DFT results

When one triplet O2 molecule in non-crystalline Si₄O₅N₂ (at one cell's bottleneck, in a ring of 7 Si, 2 N and 5 O atoms, centred 2.02 Å from the nearest atom of the undisturbed glass, closest contact O to N 2.32 Å) is calculated with PBE0-D3(BJ) on r2SCAN+rVV10 geometries (remark: not checked against measurements; a learned potential made the glass; the search can miss sites where the gas takes an electron or reacts), the Ea for permeation (highest transition state on the easiest route through the glass vs. the free gas) is 2.23 eV and the migration energy Em (deepest site to the peak of the lowest-barrier path across the glass) is 2.32 eV.

We ran ωB97M-V//ωB97X-D3(BJ) on the gas-phase dissociative electron attachment e⁻ + SnMeI → SnI⁻ + CH3 (remark: not checked against measurements) and found that its thermodynamic threshold energy at 0 K is 0.83 eV.

We ran HSE06 on Pca2₁ ZrO₂ with 3.12% Sn on the cation sites (stress-free, one quasi-random Zr31SnO64 cell, single domain, axis 1 the long one and 3 along the polarization as counted from fluorite) (remark: not checked against measurements) and found that its piezoelectric stress constant e33 is -1.65 C/m2, its piezoelectric stress constant e31 is -2.47 C/m2, its piezoelectric stress constant e32 is -1.97 C/m2, its piezoelectric stress constant e15 is -0.39 C/m2 and its piezoelectric stress constant e24 is 0.59 C/m2.

We ran dielectric-dependent range-separated hybrid r2SCAN on (CN)_S in free-standing monolayer 2H-WS₂ and found that its most stable charge state for EF at midgap is 0.00 e, its upper end of the range of stable charges is 1 e and its lowest accessible stable charge state q is -1 e.

We ran optB88-vdW//rev-vdW-DF2 on the reaction Co(CH3C(CH2)CH3)(tmeda)Cl* → Co(tmeda)Cl* + CH3C(CH2)CH3* on Al/Co-terminated CoAl(110) (tmeda: tetramethylethylenediamine) (remark: this method puts whole depositions too far uphill; a bond is so stretched that an adsorbate may be little more than its pieces) and found that its reaction energy with each species adsorbed separately is -1.14 eV.

When the reaction Ru(chd)(CO)3* → Ru(cyclo[CH2CHCHCHCHCH])(CO)3* + H* on Ru(0001) precovered with 10.1 O per nm² (1.59 nm² cell, chd: 1,3-cyclohexadiene) is calculated with rev-vdW-DF2, the C–H distance in the transition state, breaking bond is 1.74 Å, the TS imaginary mode frequency with a frozen slab (absolute value) is 329 cm^-1, the Bader charge on the adsorbate in the transition state (net) is 0.64 e and the ΔE_ZPE‡ for the forward reaction is -0.12 eV.

When Zn_Si-Hᵢ in diamond cubic Si (Fd3̄m) (net spin 1 μB at charge 0 and 0 μB at charge -1) is calculated with HISS (remark: from an extrapolated curve; such barriers missed their lab check, and real ones can be far lower), the classical barrier to electron trapping by the defect in charge state 0, from configuration-coordinate curves is 0.73 eV and the classical hole-capture energy barrier from the crossing of the configuration-coordinate curves, initial charge -1 is 0.14 eV.

When the gas-phase dissociative ionization e⁻ + MoO(acac)2 → Mo(acac)2 + O⁺ + 2 e⁻ (acac: acetylacetonato) is calculated with B2GP-PLYP-D3(BJ)//ωB97X-D3(BJ) (remark: not checked against measurements), the thermodynamic threshold energy at 0 K is 19.90 eV.